HSE06 on r2SCAN geometries run on amorphous GaZnO_x (Ga/Zn = 2/1), Zn atom (bonded to 4 O and 1 H; to 4 O without the defect; 1.76 Å from the defect) at interstitial H (charge -1; as H on metal; nearest metals Ga at 1.6 Å, Zn at 1.8 Å, Ga at 3.0 Å, Ga at 3.1 Å and Ga at 3.2 Å) (remark: such values missed their lab check; a learned potential made the glass; usually not the lowest form at this charge; includes a lasting rearrangement of the glass) finished: quadrupole coupling C_Q of ⁶⁷Zn = 20.3 MHz
HSE06 (partly with r2SCAN force constants) + T-matrix run on zinc-blende ZnTe, Sn dopant on a Zn site (SnZn), neutral, Sn relaxed off the site, like an interstitial beside a vacancy (remark: not checked against measurements) finished: lowest resonant phonon-scattering frequency (sharp or broad, from the scattering phase shifts) = 1.4 THz